DFT results

Formula & Symmetry & Case & Theory & Remark & Result \\
\hline
Si & Fd-3m, cubic & interstitial Ag at the perfect screw dislocation, Burgers vector 1/2⟨110⟩, line along ⟨110⟩, core structure: glide set, reconstructed with a double period, one defect per 15.4 Å of line & DFT-r2SCAN & - & dNN(Ag) at the dislocation core, q = +1 2.49 Å; Löwdin charge on Ag at the dislocation core in charge state +1 0.72 e; distance of the lowest-energy site from the dislocation core centre, charge state +1 0.8 Å; ΔV/V (Voronoi) of its most favorable site in the clean core (q = +1) 4.7 % \\
Ag interstitial in a-Al2O3 & - & in the -1 charge state, mean over the most stable site of each cell & DFT-r2SCAN & this method missed its lab check; a learned potential made the glass & minimum interatomic distance to Ag 2.42 Å \\